First-principles data

A neutral missing Pb atom (site 2 of 2) in Cd2Pb4Se5Te (space group P-3m1, no. 164) (36-atom cell, from the pure elements) was studied in DFT-r2SCAN, where its E_form equals 2.18 eV.

Within DFT-r2SCAN, a neutral B interstitial in La3Rh9B2Ge (space group P-3m1) (30-atom cell, from the pure elements) is found to have an E_form of 0.37 eV.

Within DFT (LDA), a neutral As antisite on the In site (site 7 of 7) in GaIn7AsSb7 (space group Cm, no. 8) (48-atom cell, from the pure elements) (remark: doubtful: it includes the strain energy of another functional's geometry) is found to have an E_form of 1.33 eV.

A neutral C interstitial in TiZr3Hf3N8 (space group R-3m, no. 166) (60-atom cell, from the pure elements) was studied in MS0 (remark: doubtful: it includes the strain energy of another functional's geometry), where its E_form equals 3.90 eV.

A neutral Sn vacancy (next to 1 Ge and 3 Si) in Sn2Ge5Si9 (space group P1) (32-atom cell, from the pure elements) was studied in PET-OMat-S (machine-learned potential), where its E_form equals 1.41 eV.

Within DFT-PBEsol, a neutral S vacancy (next to 3 La) in BaLa2S4 (space group Cmcm) (28-atom cell, from the pure elements) is found to have an E_form of 4.12 eV.

Within SevenNet-0 (machine-learned potential), a neutral missing Te atom in LuLiTe2 (space group P-3m1, no. 164) (36-atom cell, from the pure elements) is found to have an E_form of 2.73 eV.

Within r²SCAN+SOC, a neutral Zr antisite on the Ti site in Al3TiZr2 (space group P6_3/mmc, no. 194) (36-atom cell, from the pure elements) is found to have an E_form of 0.59 eV.

A neutral B interstitial in Cu3Zr (space group C2/m, no. 12) (36-atom cell, Cu-rich) was studied in DFT-r2SCAN, where its E_form equals 0.59 eV.

Within DFT-r2SCAN, a neutral missing Te atom (site 6 of 8) in a sheet of PdTiZr2Te8 (36-atom cell, from the pure elements) is found to have an E_form of 2.17 eV.

Within MACE-MPA-0 (machine-learned potential), a neutral Sb vacancy (next to 10 Zr) in Zr10MnSb5 (space group C2) (32-atom cell, from the pure elements) is found to have an E_form of 3.76 eV.

Within DFT-PBEsol, a neutral missing Ca atom (5-fold site) in Ag2AuCa4 (space group R-3m, no. 166) (28-atom cell, from the pure elements) is found to have an E_form of 1.36 eV.

A neutral Hg-on-Te antisite in Cd2Hg2S3Te (space group Pm) (32-atom cell, from the pure elements) was studied in DFT-HSE06 (remark: doubtful: it includes the strain energy of another functional's geometry), where its E_form equals 1.54 eV.

Within DFT-r2SCAN, a neutral He interstitial in CaAlSiN3 (space group P21) (36-atom cell, from the pure elements) (remark: doubtful: the cell isn't fully relaxed) is found to have an E_form of 1.57 eV.

Within DFT-r2SCAN, a neutral missing Sc atom in Sc2GeTe (space group R-3m, no. 166) (28-atom cell, from the pure elements) is found to have an E_form of 4.40 eV.

A neutral missing Sc atom in InPt2Sc2 (space group P4/mbm, no. 127) (30-atom cell, from the pure elements) was studied in DFT-HSE06 (remark: doubtful: it includes the strain energy of another functional's geometry), where its E_form equals 3.74 eV.

Within DFT-PBEsol, a neutral N interstitial in In6SrBa4 (space group P-6m2, no. 187) (33-atom cell, from the pure elements) is found to have an E_form of -0.69 eV.

A neutral missing Ga atom in GaFe2Ti (space group Fm-3m, no. 225) (32-atom cell, from the pure elements) was studied in DFT-r2SCAN (remark: doubtful: the cell may not be fully relaxed), where its E_form equals 1.82 eV.

Within MACE-MPA-0 (machine-learned potential), a neutral C interstitial in Fe4TaSc (space group F-43m, no. 216) (24-atom cell, from the pure elements) is found to have an E_form of 0.93 eV.

Within DFT-PBEsol, a neutral C vacancy in Ti4CrCN4 (space group R3m) (40-atom cell, from the pure elements) is found to have an E_form of 1.12 eV.

Within DFT (LDA), a neutral P interstitial in Ga6NP3As2 (space group Pm) (24-atom cell, from the pure elements) (remark: doubtful: it includes the strain energy of another functional's geometry) is found to have an E_form of 0.98 eV.

Within r²SCAN-L, a neutral Ag antisite on the Sn site (site 1 of 2) in Sn4AgSb5 (space group I4/mmm, no. 139) (50-atom cell, from the pure elements) (remark: doubtful: it includes the strain energy of another functional's geometry) is found to have an E_form of 0.26 eV.

A neutral missing Pt atom (site 2 of 2) in Pt3Ru5 (space group Cmm2, no. 35) (32-atom cell, Ru-rich) was studied in DFT-HSE06 (remark: doubtful: it includes the strain energy of another functional's geometry), where its E_form equals 2.09 eV.

A neutral Nb antisite on the Mo site in Mo3NbTi4C4 (space group R3m, no. 160) (24-atom cell, from the pure elements) was studied in OFR2 (remark: doubtful: it includes the strain energy of another functional's geometry), where its E_form equals -0.58 eV.